Relaxed structures from a DFT study of Bi on Si's site at the Frank partial of vacancy type in Si (Fd-3m)

They can include metastable forms and reference structures, such as a clean host or a free molecule. Learned potentials proposed many of the starting structures, and made any amorphous part.

The defect in the dipole's cell (BiSi615, charge +1), relaxed in r2SCAN:
616
Lattice="21.269 -20.057 -2.2998 19.0102 20.057 1.6686 0 0 15.3992" pbc="T T T"
Si 31.868 -7.052 -0.558
Si 34.043 -6.045 -0.589
Si 34.056 -3.65 -0.614
Si 29.598 -3.142 -0.613
Si 36.289 -2.786 -0.622
Si 23.002 -13.383 -0.362
Si 23.032 -11.032 -0.366
Si 29.719 -10.596 -0.448
Si 25.26 -10.16 -0.395
Si 25.293 -7.801 -0.396
Si 20.737 -7.301 -0.358
Si 27.487 -6.804 -0.438
Si 20.726 -4.995 -0.354
Si 27.524 -4.43 -0.431
Si 22.928 -4.224 -0.364
Si 18.588 -1.137 -0.368
Si 18.445 -17.276 -0.339
Si 20.718 -16.522 -0.347
Si 20.746 -14.172 -0.341
Si 16.191 -13.322 -0.303
Si 16.202 -10.96 -0.295
Si 18.484 -10.342 -0.33
Si 18.497 -8.024 -0.337
Si 14.018 -6.885 -0.294
Si 14.033 -4.551 -0.33
Si 16.338 -4.173 -0.345
Si 22.749 -1.945 -0.3
Si 11.762 -9.718 -0.196
Si 11.729 -7.33 -0.164
Si 24.858 -1.129 -0.219
Si 24.851 1.137 -0.192
Si 7.361 -6.055 -0.085
Si 7.394 -3.636 -0.043
Si 9.663 -2.888 -0.048
Si 2.824 -0.38 0.042
Si 27.119 1.388 0.042
Si 7.313 0.439 0.129
Si 9.547 -0.349 0.24
Si 30.747 0.364 1.078
Si 32.98 -0.426 1.19
Si 30.745 -3.891 1.316
Si 32.922 -2.864 1.307
Si 13.175 -1.37 1.277
Si 39.709 -0.377 1.303
Si 37.463 0.397 1.279
Si 30.727 -6.322 1.368
Si 15.454 -1.138 1.435
Si 30.628 2.91 1.369
Si 32.897 3.657 1.365
Si 32.927 6.076 1.406
Si 26.373 -13.255 1.536
Si 26.401 -10.879 1.524
Si 28.582 -9.881 1.483
Si 28.621 -7.492 1.477
Si 24.126 -7.142 1.537
Si 26.327 -3.887 1.517
Si 15.42 1.127 1.533
Si 23.677 2.021 1.524
Si 28.557 7.352 1.483
Si 28.523 9.74 1.516
Si 21.867 -17.285 1.575
Si 24.124 -16.488 1.568
Si 17.324 -14.124 1.613
Si 24.146 -14.125 1.56
Si 19.601 -13.423 1.588
Si 19.626 -11.084 1.59
Si 21.881 -10.317 1.564
Si 15.115 -10.094 1.638
Si 21.898 -7.985 1.562
Si 15.108 -7.75 1.625
Si 17.398 -7.243 1.591
Si 17.415 -4.946 1.581
Si 24.124 -4.814 1.551
Si 19.633 -4.23 1.575
Si 12.965 -3.659 1.594
Si 19.602 -1.924 1.569
Si 21.749 -1.157 1.621
Si 17.526 1.953 1.607
Si 23.937 4.264 1.638
Si 26.259 4.557 1.649
Si 26.268 6.899 1.617
Si 24.083 10.98 1.616
Si 24.097 13.342 1.625
Si 12.842 -10.642 1.711
Si 26.099 -1.599 1.691
Si 21.603 1.139 1.655
Si 17.35 4.231 1.679
Si 12.771 4.424 1.739
Si 19.547 5.014 1.666
Si 19.544 7.32 1.676
Si 14.99 7.811 1.714
Si 21.782 8.047 1.656
Si 15.025 10.171 1.715
Si 21.8 10.365 1.651
Si 17.252 11.047 1.686
Si 17.284 13.399 1.682
Si 19.539 14.191 1.662
Si 19.569 16.54 1.668
Si 21.842 17.293 1.661
Si 8.415 -6.999 1.824
Si 10.659 -6.372 1.786
Si 10.661 -3.953 1.835
Si 12.801 6.802 1.754
Si 10.569 10.6 1.767
Si 3.981 -3.551 1.91
Si 6.25 -2.803 1.899
Si 3.998 2.801 1.943
Si 10.691 3.146 1.932
Si 6.233 3.661 1.934
Si 6.244 6.056 1.909
Si 8.421 7.056 1.877
Si 6.198 -0.389 2.028
Si 27.721 0.105 2.005
Si 3.962 0.408 1.979
Si 10.564 0.68 2.221
Si 29.753 -0.696 2.946
Si 12.6 -0.122 3.144
Si 34.09 0.405 3.143
Si 34.056 -3.651 3.235
Si 29.605 -3.156 3.239
Si 36.289 -2.787 3.227
Si 36.326 -0.393 3.192
Si 31.868 -7.052 3.292
Si 34.043 -6.046 3.261
Si 34.038 2.819 3.273
Si 36.308 3.569 3.261
Si 29.648 3.999 3.335
Si 31.881 7.029 3.348
Si 29.719 -10.596 3.402
Si 27.486 -6.801 3.416
Si 27.52 -4.424 3.429
Si 16.45 -1.901 3.38
Si 29.636 6.413 3.385
Si 18.445 -17.276 3.511
Si 20.718 -16.522 3.503
Si 20.746 -14.172 3.509
Si 23.002 -13.383 3.488
Si 16.19 -13.323 3.547
Si 23.031 -11.032 3.484
Si 18.483 -10.345 3.521
Si 25.26 -10.16 3.455
Si 18.494 -8.027 3.513
Si 25.293 -7.801 3.455
Si 20.734 -7.308 3.493
Si 20.717 -5.003 3.497
Si 14.035 -4.549 3.52
Si 16.34 -4.171 3.506
Si 22.918 -4.235 3.487
Si 18.593 -1.136 3.485
Si 18.531 1.164 3.537
Si 14.212 1.584 3.452
Si 25.177 7.77 3.545
Si 25.174 10.117 3.533
Si 27.448 10.669 3.46
Si 16.201 -10.961 3.555
Si 14.019 -6.884 3.556
Si 22.732 -1.954 3.559
Si 24.898 -1.308 3.633
Si 20.67 1.952 3.601
Si 27.35 3.688 3.585
Si 13.969 3.87 3.639
Si 20.636 4.255 3.592
Si 16.156 4.824 3.615
Si 22.853 4.968 3.59
Si 16.156 7.151 3.631
Si 22.886 7.268 3.579
Si 18.382 8.001 3.606
Si 18.403 10.333 3.606
Si 13.884 10.889 3.645
Si 20.656 11.105 3.58
Si 13.913 13.266 3.633
Si 20.685 13.443 3.582
Si 16.14 14.14 3.61
Si 22.962 14.142 3.558
Si 16.163 16.503 3.602
Si 18.419 17.303 3.596
Si 11.763 -9.717 3.655
Si 11.73 -7.329 3.686
Bi 24.797 1.234 3.709
Si 11.666 7.496 3.691
Si 11.706 9.885 3.685
Si 7.361 -6.054 3.765
Si 7.394 -3.636 3.806
Si 9.663 -2.888 3.802
Si 9.562 6.324 3.8
Si 2.824 -0.38 3.892
Si 0.577 0.395 3.868
Si 27.37 1.374 3.905
Si 7.367 2.875 3.862
Si 9.548 3.893 3.85
Si 7.313 0.439 3.979
Si 9.547 -0.349 4.089
Si 30.745 0.356 4.935
Si 32.98 -0.428 5.043
Si 13.175 -1.37 5.126
Si 37.463 0.397 5.129
Si 30.728 -6.325 5.22
Si 30.748 -3.895 5.172
Si 32.924 -2.866 5.158
Si 39.709 -0.377 5.153
Si 30.628 2.909 5.219
Si 32.898 3.656 5.215
Si 28.582 -9.881 5.334
Si 28.622 -7.493 5.329
Si 15.453 -1.138 5.284
Si 32.926 6.076 5.257
Si 28.558 7.354 5.337
Si 21.867 -17.286 5.425
Si 24.124 -16.488 5.418
Si 24.146 -14.125 5.41
Si 19.601 -13.423 5.439
Si 26.374 -13.255 5.386
Si 19.626 -11.084 5.44
Si 26.401 -10.879 5.374
Si 21.881 -10.317 5.414
Si 21.898 -7.985 5.413
Si 17.397 -7.244 5.442
Si 24.126 -7.141 5.388
Si 17.416 -4.945 5.432
Si 24.123 -4.814 5.404
Si 19.635 -4.228 5.427
Si 26.326 -3.886 5.388
Si 12.965 -3.658 5.444
Si 19.606 -1.92 5.418
Si 15.419 1.127 5.381
Si 28.524 9.742 5.369
Si 17.324 -14.124 5.464
Si 15.112 -10.097 5.488
Si 15.107 -7.752 5.475
Si 21.753 -1.152 5.489
Si 17.524 1.953 5.457
Si 17.35 4.232 5.53
Si 23.935 4.259 5.543
Si 26.256 4.563 5.509
Si 19.548 5.014 5.525
Si 26.268 6.902 5.463
Si 19.543 7.32 5.527
Si 21.782 8.048 5.507
Si 21.8 10.365 5.499
Si 17.252 11.047 5.536
Si 24.083 10.98 5.466
Si 24.097 13.342 5.474
Si 17.284 13.399 5.532
Si 19.538 14.191 5.512
Si 19.568 16.54 5.518
Si 21.841 17.293 5.51
Si 12.838 -10.648 5.561
Si 10.66 -6.371 5.636
Si 26.098 -1.597 5.591
Si 21.636 1.147 5.553
Si 12.77 4.425 5.588
Si 12.801 6.802 5.603
Si 14.99 7.811 5.564
Si 15.024 10.171 5.564
Si 10.569 10.6 5.616
Si 8.416 -6.998 5.674
Si 10.662 -3.952 5.685
Si 6.25 -2.803 5.748
Si 8.421 7.056 5.726
Si 3.98 -3.551 5.76
Si 3.961 0.408 5.829
Si 3.998 2.801 5.793
Si 10.691 3.146 5.782
Si 6.233 3.661 5.784
Si 6.244 6.056 5.759
Si 6.197 -0.389 5.878
Si 27.72 0.105 5.907
Si 23.704 2.028 5.866
Si 10.563 0.68 6.071
Si 29.752 -0.689 6.817
Si 36.327 -0.393 7.043
Si 12.6 -0.122 6.993
Si 34.091 0.405 6.995
Si 31.868 -7.053 7.144
Si 34.044 -6.046 7.111
Si 34.057 -3.651 7.087
Si 29.606 -3.153 7.091
Si 36.29 -2.787 7.078
Si 34.038 2.819 7.123
Si 36.307 3.569 7.111
Si 16.448 -1.903 7.23
Si 29.63 3.974 7.187
Si 29.629 6.394 7.236
Si 31.873 7.02 7.198
Si 23.002 -13.383 7.338
Si 23.032 -11.032 7.334
Si 29.719 -10.596 7.253
Si 25.261 -10.16 7.305
Si 25.293 -7.801 7.306
Si 20.737 -7.301 7.343
Si 27.488 -6.805 7.269
Si 20.727 -4.994 7.348
Si 27.525 -4.43 7.289
Si 22.929 -4.222 7.339
Si 18.59 -1.136 7.335
Si 14.211 1.584 7.301
Si 27.449 10.671 7.311
Si 18.446 -17.276 7.361
Si 20.718 -16.522 7.353
Si 20.746 -14.172 7.359
Si 16.19 -13.323 7.397
Si 16.201 -10.961 7.405
Si 18.483 -10.343 7.37
Si 18.497 -8.024 7.363
Si 14.019 -6.885 7.406
Si 14.033 -4.551 7.37
Si 16.338 -4.172 7.356
Si 22.75 -1.944 7.418
Si 18.506 1.163 7.395
Si 27.327 3.679 7.435
Si 20.642 4.251 7.446
Si 22.88 7.296 7.441
Si 25.177 7.773 7.397
Si 25.176 10.119 7.383
Si 20.656 11.104 7.43
Si 20.685 13.443 7.432
Si 22.962 14.142 7.407
Si 18.419 17.304 7.445
Si 11.762 -9.718 7.504
Si 11.729 -7.33 7.536
Si 24.858 -1.123 7.489
Si 20.64 1.943 7.47
Si 13.968 3.87 7.489
Si 16.155 4.825 7.465
Si 22.85 5.006 7.466
Si 16.156 7.152 7.481
Si 11.666 7.496 7.54
Si 18.381 8.002 7.457
Si 11.706 9.886 7.535
Si 18.403 10.334 7.456
Si 13.884 10.89 7.494
Si 13.913 13.266 7.483
Si 16.139 14.14 7.46
Si 16.163 16.503 7.452
Si 7.361 -6.054 7.615
Si 24.848 1.138 7.645
Si 9.562 6.324 7.65
Si 7.394 -3.636 7.656
Si 9.663 -2.887 7.651
Si 2.824 -0.38 7.742
Si 0.578 0.395 7.718
Si 27.127 1.39 7.749
Si 7.367 2.875 7.712
Si 9.547 3.893 7.699
Si 7.312 0.439 7.828
Si 9.545 -0.35 7.938
Si 30.75 0.361 8.79
Si 32.981 -0.428 8.896
Si 30.746 -3.892 9.025
Si 32.923 -2.866 9.009
Si 13.173 -1.371 8.975
Si 39.709 -0.377 9.003
Si 37.463 0.397 8.98
Si 30.728 -6.322 9.071
Si 15.451 -1.138 9.134
Si 30.627 2.904 9.07
Si 32.895 3.655 9.065
Si 32.926 6.074 9.106
Si 26.374 -13.255 9.236
Si 26.402 -10.879 9.224
Si 28.583 -9.883 9.185
Si 28.623 -7.494 9.181
Si 24.127 -7.139 9.238
Si 26.316 -3.863 9.229
Si 15.409 1.127 9.236
Si 28.557 7.351 9.186
Si 28.524 9.739 9.217
Si 21.867 -17.286 9.275
Si 24.125 -16.488 9.268
Si 17.324 -14.124 9.313
Si 24.146 -14.125 9.26
Si 19.601 -13.422 9.288
Si 19.626 -11.084 9.29
Si 21.881 -10.316 9.263
Si 15.111 -10.098 9.338
Si 21.899 -7.983 9.263
Si 15.107 -7.753 9.325
Si 17.396 -7.245 9.291
Si 17.415 -4.947 9.281
Si 24.126 -4.812 9.254
Si 19.634 -4.229 9.276
Si 12.964 -3.659 9.293
Si 19.601 -1.923 9.269
Si 21.742 -1.15 9.334
Si 17.512 1.954 9.315
Si 26.267 6.905 9.316
Si 24.083 10.981 9.316
Si 24.098 13.343 9.324
Si 12.838 -10.649 9.411
Si 26.076 -1.575 9.418
Si 21.684 1.15 9.385
Si 17.349 4.233 9.381
Si 23.945 4.195 9.368
Si 12.769 4.425 9.437
Si 26.25 4.57 9.355
Si 19.548 5.014 9.374
Si 19.542 7.321 9.378
Si 14.989 7.812 9.413
Si 21.777 8.06 9.366
Si 15.024 10.172 9.414
Si 21.798 10.375 9.354
Si 17.251 11.048 9.385
Si 17.284 13.4 9.381
Si 19.538 14.193 9.36
Si 19.568 16.542 9.367
Si 21.841 17.293 9.36
Si 8.415 -6.999 9.523
Si 10.659 -6.372 9.486
Si 10.661 -3.953 9.534
Si 23.822 1.925 9.512
Si 12.8 6.803 9.452
Si 10.569 10.6 9.467
Si 3.981 -3.55 9.61
Si 6.251 -2.802 9.598
Si 3.998 2.801 9.643
Si 10.691 3.146 9.631
Si 6.233 3.661 9.634
Si 6.244 6.056 9.609
Si 8.422 7.056 9.576
Si 6.198 -0.389 9.728
Si 27.69 0.131 9.731
Si 3.962 0.408 9.679
Si 10.56 0.679 9.918
Si 29.726 -0.672 10.653
Si 12.592 -0.127 10.842
Si 34.093 0.405 10.845
Si 34.057 -3.651 10.937
Si 29.597 -3.14 10.938
Si 36.29 -2.787 10.928
Si 36.328 -0.393 10.893
Si 31.869 -7.052 10.994
Si 34.044 -6.046 10.961
Si 34.038 2.819 10.973
Si 36.307 3.57 10.961
Si 29.627 3.971 11.036
Si 31.871 7.019 11.047
Si 29.721 -10.599 11.102
Si 27.485 -6.796 11.115
Si 27.517 -4.417 11.128
Si 16.446 -1.903 11.079
Si 29.628 6.392 11.085
Si 18.446 -17.276 11.21
Si 20.718 -16.522 11.202
Si 20.747 -14.172 11.208
Si 23.002 -13.383 11.188
Si 16.19 -13.323 11.246
Si 23.032 -11.031 11.183
Si 18.483 -10.343 11.22
Si 25.261 -10.159 11.154
Si 18.497 -8.024 11.213
Si 25.294 -7.8 11.154
Si 20.737 -7.3 11.192
Si 20.727 -4.994 11.197
Si 14.033 -4.551 11.22
Si 16.338 -4.172 11.205
Si 22.928 -4.219 11.187
Si 18.587 -1.137 11.183
Si 18.527 1.163 11.234
Si 14.196 1.584 11.151
Si 25.177 7.774 11.245
Si 25.175 10.118 11.233
Si 27.448 10.669 11.16
Si 16.201 -10.961 11.255
Si 14.018 -6.885 11.255
Si 22.752 -1.94 11.259
Si 24.859 -1.118 11.336
Si 20.668 1.939 11.296
Si 27.324 3.674 11.278
Si 13.965 3.872 11.338
Si 20.645 4.246 11.292
Si 16.153 4.827 11.314
Si 22.862 4.971 11.288
Si 16.154 7.153 11.33
Si 22.886 7.269 11.278
Si 18.379 8.003 11.306
Si 18.402 10.336 11.306
Si 13.884 10.89 11.345
Si 20.652 11.114 11.28
Si 13.914 13.266 11.334
Si 20.683 13.449 11.282
Si 16.14 14.14 11.31
Si 22.962 14.143 11.257
Si 16.163 16.503 11.303
Si 18.42 17.303 11.296
Si 11.762 -9.718 11.353
Si 11.729 -7.33 11.385
Si 24.836 1.148 11.428
Si 11.667 7.495 11.391
Si 11.706 9.885 11.386
Si 7.361 -6.054 11.464
Si 7.394 -3.636 11.506
Si 9.662 -2.887 11.501
Si 9.548 3.892 11.55
Si 9.562 6.323 11.5
Si 2.824 -0.38 11.592
Si 0.578 0.395 11.568
Si 27.112 1.386 11.594
Si 7.367 2.875 11.562
Si 7.312 0.439 11.679
Si 9.546 -0.349 11.789
Si 30.742 0.363 12.632
Si 32.976 -0.427 12.742
Si 13.172 -1.372 12.826
Si 37.465 0.397 12.829
Si 30.727 -6.319 12.918
Si 30.743 -3.887 12.868
Si 32.921 -2.864 12.857
Si 39.71 -0.377 12.853
Si 30.626 2.904 12.918
Si 32.895 3.655 12.914
Si 28.583 -9.882 13.032
Si 28.623 -7.494 13.024
Si 15.45 -1.138 12.983
Si 32.925 6.074 12.955
Si 28.556 7.351 13.034
Si 21.867 -17.285 13.125
Si 24.125 -16.488 13.118
Si 24.146 -14.125 13.11
Si 19.601 -13.422 13.138
Si 26.374 -13.255 13.086
Si 19.627 -11.084 13.139
Si 26.402 -10.879 13.073
Si 21.881 -10.316 13.113
Si 21.899 -7.984 13.112
Si 17.396 -7.245 13.141
Si 24.126 -7.14 13.086
Si 17.415 -4.947 13.13
Si 24.125 -4.813 13.101
Si 19.633 -4.229 13.124
Si 26.316 -3.866 13.076
Si 12.964 -3.66 13.143
Si 19.6 -1.924 13.116
Si 15.407 1.127 13.075
Si 17.509 1.955 13.143
Si 28.524 9.739 13.066
Si 17.324 -14.124 13.162
Si 15.111 -10.098 13.187
Si 15.107 -7.753 13.175
Si 21.742 -1.151 13.175
Si 21.682 1.148 13.226
Si 17.348 4.234 13.227
Si 23.945 4.196 13.209
Si 26.251 4.569 13.198
Si 19.548 5.014 13.216
Si 26.267 6.904 13.164
Si 19.542 7.321 13.224
Si 21.777 8.06 13.196
Si 21.798 10.374 13.195
Si 17.251 11.048 13.236
Si 24.083 10.981 13.166
Si 24.098 13.343 13.174
Si 17.284 13.399 13.232
Si 19.538 14.193 13.213
Si 19.568 16.542 13.219
Si 21.842 17.293 13.21
Si 12.838 -10.648 13.26
Si 10.659 -6.372 13.335
Si 26.075 -1.579 13.263
Si 23.821 1.924 13.302
Si 12.769 4.425 13.289
Si 12.801 6.802 13.303
Si 14.989 7.812 13.264
Si 15.024 10.171 13.265
Si 10.569 10.6 13.317
Si 8.415 -6.998 13.372
Si 10.661 -3.953 13.384
Si 6.25 -2.803 13.448
Si 8.422 7.055 13.426
Si 3.981 -3.551 13.46
Si 3.962 0.408 13.529
Si 3.998 2.801 13.493
Si 10.691 3.146 13.482
Si 6.233 3.661 13.484
Si 6.244 6.056 13.458
Si 6.197 -0.389 13.578
Si 27.688 0.129 13.575
Si 10.564 0.68 13.771
Si 29.726 -0.672 14.498
Si 36.327 -0.393 14.741
Si 12.6 -0.123 14.694
Si 34.092 0.405 14.691
Si 34.038 2.82 14.821
Si 36.308 3.57 14.811
Si 16.446 -1.904 14.929
Si 29.63 3.973 14.884
Si 29.628 6.393 14.934
Si 31.872 7.02 14.897
Si 14.212 1.584 15.002
Si 27.448 10.671 15.008
Si 18.498 1.162 15.07
Si 20.63 1.944 15.115
Si 27.327 3.676 15.122
Si 20.642 4.252 15.138
Si 22.851 5.004 15.11
Si 22.88 7.295 15.114
Si 25.177 7.772 15.095
Si 25.176 10.118 15.083
Si 20.656 11.104 15.13
Si 20.685 13.442 15.132
Si 22.962 14.142 15.107
Si 18.42 17.304 15.146
Si 13.968 3.87 15.189
Si 16.155 4.824 15.163
Si 16.156 7.151 15.181
Si 11.666 7.495 15.241
Si 18.381 8.001 15.155
Si 11.706 9.885 15.236
Si 18.403 10.333 15.156
Si 13.884 10.89 15.195
Si 13.914 13.266 15.184
Si 16.14 14.14 15.16
Si 16.163 16.503 15.153
Si 0.578 0.395 15.418
Si 7.367 2.875 15.412
Si 9.548 3.893 15.4
Si 9.562 6.323 15.35
